SevenNet-0 (machine-learned potential) gives Ir8Ni (I4/mmm) (remark: without LO-TO splitting) a maximum zone-center phonon frequency (no LO-TO splitting) of 171 1/cm. EAM (force field) predicts that tetragonal Fe2Pd3Au (#123) has a lowest zone-center optical phonon frequency (negative if imaginary) of 65.61 1/cm. r2SCAN meta-GGA gives the point defect Va_{Cu}⁰ in tetragonal RbCuC2 (#131) (32-atom host supercell) an avg. 1NN radial relaxation around the defect (+ outward, − inward) of -0.022 angstrom and a largest host-atom relaxation distance of 0.164 angstrom. PBEsol+D4 gives the (100) face of high-pressure uranium trioxide (13.0 Å thick) an electron affinity (EA) of 4.98 eV. HSE06 hybrid DFT predicts that In substituting for Al in YGaAl2 (P4/mmm) (1 in 16) has a ΔE_sub of 0.13 eV. MACE-MPA-0 (machine-learned potential) predicts that tetragonal Ru2PtNiAl4 (#99) has a B0 of 190 GPa. DFT (PBEsol) gives the point defect Al_{Ga} (5-fold site) in monoclinic Sr3Mg3Ga8 (#12) (1 out of 16) a density of electronic states g(E) within roughly 0.4 eV on either side of the Fermi level of 0.317 states/eV per atom. HSE06 hybrid DFT predicts that MgTl2Cl4 (C2/m) has a conduction-band effective mass of 0.94 m_e.